diamond cubic Si, Rh at a substitutional site, charge 0, spin 1/2, about C3v symmetry, nucleus: Si with 1 Rh at 2.30 Å and 3 Si at 2.35 to 2.39 Å, 3.9 Å from the atom with the most spin, mean of 3 alike / PBEsol on HSE06 geometries (remark: sensitive to the k-mesh; the isotropic part lacks core polarization) / isotropic ²⁹Si hyperfine coupling a: -8.55 MHz / axial ²⁹Si hyperfine coupling b (A∥ = a + 2b): -2.17 MHz
β-Si$_3$N$_4$ (space group #176), interstitial Ti, charge +2, spin 1, about S6 symmetry, nucleus: Si with 4 N at 1.70 to 1.77 Å, 2.84 Å from the atom with the most spin, mean of 6 alike / r2SCAN on HSE06 geometries (remark: the isotropic part lacks core polarization) / isotropic ²⁹Si hyperfine coupling a: -1.27 MHz / axial ²⁹Si hyperfine coupling b (A∥ = a + 2b): -0.64 MHz